| crystal | space group | method | elastic constant C33 [GPa] | elastic constant C44 [GPa] | Poisson's ratio (Voigt–Reuss–Hill average) | longitudinal wave speed cL in a polycrystal [km/s] | transverse wave speed cT in a polycrystalline solid [km/s] | θD from the mean sound velocity [K] |
|---|---|---|---|---|---|---|---|---|
| potassium yttrium sulfide (KYS2) | R-3m | GGA-PBEsol | 77.20 | 28.79 | 0.236 | 5.231 | 3.074 | 346.7 |